DFT results

When an N dangling bond (back-bonded to two Si atoms) with added H near the Si3N4/Si(001) interface (3.4 Å deep in a-Si3N4, measured from interface 1) is calculated with r2SCAN (remark: one site in one model; a lower structure may be missing; not checked against measurements), the hydrogen binding energy referenced to the free atom for a Fermi level at the silicon valence band edge (positive when bound) is 3.93 eV, the dissociation energy to release a free H atom with the Fermi level at midgap of Si (positive if bound) is 3.55 eV and the BE relative to gas-phase atomic H (EC − EF = 0 in Si, positive = favorable binding) is 3.17 eV.
We ran rev-vdW-DF2 on the step from cyclo[CH2CH2CHCHCH2CHCHCH]* and O* (initial state) to cyclo[CH2CHCHCHCH2CHCHCH]* and OH* (final state) on the Rh(111) facet (remark: this method missed its lab check; a lower path, on which other bonds change too, may exist) and found that its activation barrier from reactants adsorbed at infinite separation is 1.20 eV.
When the gas-phase reaction Si(NHEt)(OMe)3 → Si(NH2)(OMe)3 + C2H4 is calculated with PBE0-D3(BJ) (remark: not checked against measurements), the ΔH^‡(298 K), single step is 290.8 kJ/mol and the entropy of activation at 298 K and 1 bar (one step) is -9 J/(mol K).
We ran HSE06 on r2SCAN+rVV10 geometries on an unsupported (100) nanosheet comprising 6 cationic layers of m-Hf0.5Zr0.5O2 (P21/c) (Hf/Zr alternating plane by plane, εxx = εyy = -1.5%, unpassivated) (remark: not checked against measurements; the k-mesh can miss a band edge) and found that its electron affinity E_vac − EC (bulk EC, avg. of both faces) is 3.02 eV.
When orthorhombic K3Au5Tl (Imma, orthorhombic) (r²SCAN meta-GGA geometry, axes labelled b, c, a from longest to shortest) is calculated with r2SCAN + spin-orbit coupling + Boltzmann transport with a constant relaxation time (remark: the same calculation in r2SCAN missed its lab check on Hall coefficients for a constant mean free path), the low-field Hall coefficient R0 for H ∥ a at T = 295 K is -22.6 ×10⁻¹⁰ m³/C, the ordinary Hall coefficient for B ∥ b and ωcτ ≪ 1 at 295 K (RH < 0 for electrons) is -8.12 ×10⁻¹⁰ m³/C, the ordinary part of the weak-field Hall coefficient at 295 K for H//c (RH < 0 if electron-like) is 0.618 ×10⁻¹⁰ m³/C and the directional mean of the ordinary Hall coefficient for ωcτ ≪ 1 at 295 K (RH < 0 for electrons) is -10.0 ×10⁻¹⁰ m³/C.
When a single Ti atom on free-standing graphene with a four-atom hole made by removing one C and the three atoms bonded to it, whose 6 rim atoms each carry one H (adsorption minimum, periodically repeated 74-atom sheet) is calculated with r2SCAN+rVV10, the WF, atom side is 3.86 eV.
We ran harmonic transition-state theory on optB88-vdW//rev-vdW-DF2 on CHCO* → CHC* + O* on Ni(111) (remark: the same calculation in rev-vdW-DF2 missed its lab check on barriers) and found that its log10(kf/s⁻¹) at 200 °C is -5.2, its log10(kf/s⁻¹) at 300 °C is -2.1, its log10(kf/s⁻¹) at 400 °C is 0.1 and its lg(k_rev/s⁻¹) at 300 °C, site-normalised, unit coverages is -2.7.
When the reaction Si-H + H2 → Si-H + H2 of one molecule with one Si-H bond in a-Si:H (10% H, H12Si108 cell) (at one 1.5 Å bond picked for a low product, with the attacked Si bonded to 1 H and 3 Si, and the leaving H to 1 Si) is calculated with r2SCAN+rVV10 (remark: not checked against measurements; a learned potential made the glass; some cells of the glass have a lower form; counted from a lower form of the glass), the ΔE(free molecule + empty glass → pre-reaction complex) is -0.13 eV.
We ran rev-vdW-DF2 on the surface dissociation step SiHF* + * → SiH* + F* on Co/Si-terminated CoSi(100) and found that its F–Si distance in the transition state, breaking bond is 1.99 Å, its ν_imag of the transition state (magnitude, slab frozen) is 102 1/cm, its net Bader charge on the adsorbate in the activated complex is -0.27 e and its zero-point energy contribution to the forward activation barrier is -0.02 eV.
When the surface dissociation step Ti(NH)Cl4* + * → Ti(NH)Cl3* + Cl* on N/Ti-terminated TiN(100) is calculated with optB88-vdW//rev-vdW-DF2 (remark: the same calculation in rev-vdW-DF2 missed its lab check), the reaction barrier measured from the adsorbed reactant is 0.50 eV.
We ran harmonic transition-state theory on optB88-vdW//rev-vdW-DF2 on the reaction MoCp2Cl2* + Zn* → MoCp2Cl* + ZnCl* on Mo(110) (remark: the same calculation in rev-vdW-DF2 missed its lab check on barriers; the path may rise further; the barrier may be far too high, as the path may not begin at the reactant's lowest pose; only an estimate, as no saddle converged) and found that its log₁₀(k1/s⁻¹), forward step, per site with θ = 1 for each adsorbed reactant, T = 200 °C is -12.2, its log₁₀(k1/s⁻¹), forward step, per site with θ = 1 for each adsorbed reactant, T = 300 °C is -7.7, its log₁₀(k1/s⁻¹), forward step, per site with θ = 1 for each adsorbed reactant, T = 400 °C is -4.5 and its lg(k_rev/s⁻¹) at 300 °C, site-normalised, unit coverages is -29.8.
We ran r2SCAN+rVV10 with PBEsol's Born charges and ε∞ on rutile TiO2 with 2 La_Ti and 1 V_O per 16-f.u. cell (minimum-energy configuration among those tried, relaxed to σ = 0, SG P1, ideal rutile axes a ≤ b, one domain, 0 K, constant strain) (remark: this method missed its lab check; the rutile cell is partly reconstructed; the rutile cell can't hold a distortion that may lower it; undoped rutile TiO2 comes out much too soft) and found that its minimum eigenvalue of the total (electronic + ionic) dielectric tensor is 35.8, its intermediate principal static relative permittivity is 71.6 and its static relative permittivity εr (maximum principal value) is 81.1.